formula	functional	remark	Ed on the upper terrace (hop mechanism) [eV]	migration barrier along the step bottom, by hopping [eV]	barrier for adatom descent by rolling over the step edge, from the upper-edge site [eV]	ES barrier for descent by hopping, E_saddle(step) − E_saddle(terrace) [eV]	step-down diffusion barrier via atomic exchange, relative to the upper-edge site [eV]	Ehrlich–Schwoebel barrier for exchange (step-descent saddle energy minus terrace saddle energy) [eV]
adsorbed Al monomer at a type-B step (triangular microfacet) on Mg(0001)	RPBE	the same calculation in r2SCAN+rVV10 missed its lab check on barriers; the adatom is metastable, as it's lower once it enters or rearranges the surface	0.011	0.239	0.306	0.295	0.004	-0.006
a single Hf adatom at an A step (with a square microfacet) of Co(0001)	RPBE	the same calculation in r2SCAN+rVV10 missed its lab check on barriers	0.167	0.217	0.779	0.999	0.277	0.497